DFT results

Compound & Space group & Case & Functional & Remark & Formation energy at the VBM for charge state +1 [eV] & Formation energy at the VBM for charge state -1 [eV] \\
\hline
ThNF & #166 & H$_{\mathrm{i}}$ center, in the growth that favours it most & r2SCAN with HSE06 band edges & further charges may be stable & -0.36 & 2.98 \\